Within PET-OMat-S (machine-learned potential), Al2Ni3Ti [No. 123] is found to have a lowest optical phonon at the zone centre (negative if imaginary) of 117.7 cm⁻¹.
CoPd7 [Fm-3m] was studied in r²SCAN, where its lowest optical phonon at the zone centre (negative if imaginary) equals 79.13 cm⁻¹.
Within PET-OMat-S (machine-learned potential), SrZrAg2 [P4/mmm] is found to have a lowest optical phonon at the zone centre (negative if imaginary) of 67.87 cm⁻¹.
Within MACE-MPA-0+D3(BJ) (machine-learned potential), AlSBr [No. 31] is found to have a lowest optical phonon at the zone centre (negative if imaginary) of 42.94 cm⁻¹.